We ran HSE06 on O_i in a-InGaZnO4 (at a site where it rests at charge 0 as a peroxide ion, with O bonded to Ga at 2.04 Å, Zn at 2.16 Å, In at 2.27 Å, and O bonded to Ga at 2.06 Å, Ga at 2.15 Å, In at 2.42 Å, Fermi level at the conduction band minimum, against ½O2) (remark: a learned potential made the glass; not checked against measurements, and a related check on crystals missed; one site in one model; includes a lasting rearrangement of the glass) and found that its energy of formation for charge state -2 is -1.17 eV.
We ran HSE06 on an O vacancy near the interface of SiO2 on GaN(1-100) (1.5 Å into the amorphous SiO2 from interface 1, at a site bonded to 2 Si, Fermi level at the VBM of GaN, against O2 molecules) (remark: one site in one model; a nearby site is lower; a lower state of another sort isn't counted; not checked against measurements) and found that its formation energy for a defect charge of +1 is 4.07 eV.
We ran RPBE//rev-vdW-DF2 on H adatom on Mo(321) precovered with 7.2 Br atoms per nm² (slab area 1.11 × 10⁻¹⁴ cm² per cell) (remark: the same calculation in rev-vdW-DF2 missed its lab check on clean surfaces) and found that its H2(g)-referenced formation energy is -0.61 eV and its change in adsorbate binding energy from the clean surface (positive = weakened, negative = strengthened) is 0.08 eV.
We ran RPBE//rev-vdW-DF2 on Cu(cyclo[CCHCHCHCH]) adsorbed on Al/Cu-terminated θ-CuAl2(101) (remark: the same calculation in rev-vdW-DF2 missed its lab check) and found that its energy of formation from Cu(s), CH4(g) and H2(g) is 7.02 eV.
When interstitial chlorine in amorphous gallium zinc oxide (Ga:Zn = 5:1) (at a site hosting a chloride anion at q = -1, Cl coordinated to two Zn (2.24 Å, 2.45 Å), EF = EC, ½Cl2 reference) is calculated with HISS (remark: a learned potential made the glass; not checked against measurements; one site in one model; includes a lasting rearrangement of the glass), the energy of formation for charge state -1 is -1.80 eV.
When atomic O on Si-terminated TaSi2(10-12) with 11.8 O per nm² preadsorbed (slab area 1.53 × 10⁻¹⁴ cm² per cell) is calculated with RPBE//rev-vdW-DF2 (remark: the same calculation in rev-vdW-DF2 missed its lab check on clean surfaces; the surface itself rearranges; the layer rearranges into a lower form than its reference; the layer has a lower arrangement that the search missed), the formation energy with H2O(g) and H2(g) as reference states is -1.54 eV and the change in adsorbate binding energy from the clean surface (positive = weakened, negative = strengthened) is -0.52 eV.
We ran rev-vdW-DF2 on AlH(CH3) on Al/Co-terminated CoAl(110) with 6.6 preadsorbed CO per nm² (slab area 0.91 × 10⁻¹⁴ cm² per cell) (remark: this method missed its lab check on clean surfaces) and found that its formation energy referenced to solid aluminum and CH4 gas is -1.02 eV and its change in adsorbate binding energy from the clean surface (positive = weakened, negative = strengthened) is 0.53 eV.
We ran r²SCAN on V_O defect in the interface region of a-La2O3 on a-SiO2 (a-SiO2 side, 3.3 Å from interface 1, site with 2 Si nearest neighbors, Fermi level at the valence band maximum of a-La2O3, O2 molecule reference) (remark: one site in one model; not converged with the cell's size; not checked against measurements) and found that its formation energy for a defect charge of -2 is 12.42 eV.
We ran r²SCAN+rVV10//rev-vdW-DF2 on cyclic CH(O)CH2CH2CHCHCH2CH2CH adsorbed on the Pt(111) surface (remark: the same calculation in rev-vdW-DF2 missed its lab check) and found that its formation energy w.r.t. H2O(g) + CH4(g) + H2(g) is 7.82 eV.
When a neutral Ru vacancy in RuAl in Pm-3m (rich limits set by the pure elements or spontaneous vacancies, ignoring other compounds) is calculated with RPBE on r²SCAN geometries (remark: not checked against measurements), the formation energy under Ru-rich conditions is 1.62 eV and the formation energy under Al-rich conditions is 0.35 eV.
We ran rev-vdW-DF2 on SiH2CH3* on CsCl-structured RuSi(110), Ru/Si-terminated, precovered with 7.2 Cl nm⁻² (slab area 0.97 × 10⁻¹⁴ cm² per cell) (remark: this method missed its lab check on clean surfaces; the surface itself rearranges) and found that its formation energy w.r.t. CH4(g) + SiH4(g) + H2(g) is -0.62 eV and its change in adsorbate binding energy from the clean surface (positive = weakened, negative = strengthened) is 0.55 eV.
We ran rev-vdW-DF2 on RuO(cymene) adsorbed on Ru(10-11) (cymene: p-cymene) (remark: this method missed its lab check; an adsorbate's ring lies on the surface, and has nearly left its metal) and found that its ΔE_form (ref. Ru(s), CH4(g), H2O(g), H2(g)) is 6.39 eV.
We ran r²SCAN+rVV10//rev-vdW-DF2 on cyclo[C(CH2CH3)CH2CH2CH2CH2]* on Al-terminated Ni2Al3(10-11) (remark: the same calculation in rev-vdW-DF2 missed its lab check) and found that its formation energy with CH4(g) and H2(g) as reference states is 4.91 eV.
We ran RPBE//rev-vdW-DF2 on Hf(CpH)Cl2 adsorbed on Hf/N-terminated HfN(100) (remark: the same calculation in rev-vdW-DF2 missed its lab check) and found that its ΔE_form (ref. Hf(s), CH4(g), HCl(g), H2(g)) is 1.93 eV.
We ran RPBE//rev-vdW-DF2 on atomic Rh adsorbed on Al/Rh-terminated RhAl(110) precovered with 3.0 I per nm² (1.01 nm² cell) (remark: the same calculation in rev-vdW-DF2 missed its lab check on clean surfaces) and found that its formation energy against Rh(s) is 0.49 eV and its change in adsorbate binding energy from the clean surface (positive = weakened, negative = strengthened) is -0.27 eV.
When the O interstitial near the amorphous HfO2/monolayer WS2 interface (0.3 Å into the monolayer WS2 from interface 1, bonded to 3 Hf at charge +1, bonded to 3 Hf at charge -2, Fermi level at the VBM of monolayer WS2, against O2 molecules) is calculated with HISS (remark: one site in one model; its depth differs with its charge; not checked against measurements), the formation energy for a defect charge of -1 is 2.08 eV and the formation energy for a defect charge of -2 is 2.35 eV.
When Rh(100) with adsorbed C2H5 is calculated with RPBE//rev-vdW-DF2 (remark: the same calculation in rev-vdW-DF2 missed its lab check), the formation energy with CH4(g) and H2(g) as reference states is 1.70 eV.
When Ni(CH3CH(CH2)NCHCHNCH(CH3)CH3)(ads) on NiAl(100) with outermost Al layer is calculated with optB88-vdW//rev-vdW-DF2 (remark: the same calculation in rev-vdW-DF2 missed its lab check), the ΔE_form (ref. Ni(s), CH4(g), NH3(g), H2(g)) is 3.82 eV.
When Ir(100) with adsorbed Ir(C2H4) is calculated with optB88-vdW//rev-vdW-DF2 (remark: the same calculation in rev-vdW-DF2 missed its lab check), the energy of formation from Ir(s), CH4(g) and H2(g) is 1.19 eV.
When interstitial H near the interface of Al2O3 on 4H-SiC(0001) (0.4 Å into the amorphous Al2O3 from interface 2, the C face, (000-1), of 4H-SiC against Al2O3, bonded to 1 C at charge +1, bonded to 1 C at charge -1, Fermi level at the VBM of 4H-SiC, against H2 molecules) is calculated with HISS (remark: one site in one model; the H stays a proton, with its electrons on the stack's own atoms; not checked against measurements), the formation energy for a defect charge of 0 is 1.03 eV.
We ran HSE06 on interstitial O in amorphous In-Ga-Zn oxide (In:Ga:Zn = 4:2:3) (at a site where it rests at charge 0 as a peroxide ion, with O bonded to In at 2.14 Å, In at 2.25 Å, In at 2.34 Å, and O bonded to In at 2.15 Å, Fermi level at the conduction band minimum, against ½O2) (remark: a learned potential made the glass; not checked against measurements, and a related check on crystals missed; one site in one model; includes a lasting rearrangement of the glass) and found that its energy of formation for charge state -2 is -0.31 eV.
We ran optB88-vdW//rev-vdW-DF2 on Ni(CH2CHCH2)Cp adsorbed on Ni/Si-terminated NiSi(111) precovered with 1.7 CH2CHCH2 per nm² (slab area 1.16 × 10⁻¹⁴ cm² per cell) (remark: the same calculation in rev-vdW-DF2 missed its lab check on clean surfaces) and found that its formation energy relative to gaseous Ni(CH2CHCH2)Cp is -2.01 eV.
When In substituting for Si near the a-SiO2/a-InGaZnO4 interface (2.1 Å into the amorphous SiO2 from interface 1, at a site bonded to 4 O, Fermi level at the VBM of amorphous InGaZnO4, against tetragonal In and Si) is calculated with r²SCAN (remark: one site in one model; includes a wider rearrangement of the stack; not converged with the cell's size; its depth differs with its charge; not checked against measurements), the formation energy for a defect charge of +1 is 6.61 eV.
When Mo(N(CH3)2)2 adsorbed on Mo/Si-terminated tetragonal MoSi2(110) is calculated with rev-vdW-DF2 (remark: this method missed its lab check), the ΔE_form (ref. Mo(s), CH4(g), NH3(g), H2(g)) is 2.46 eV.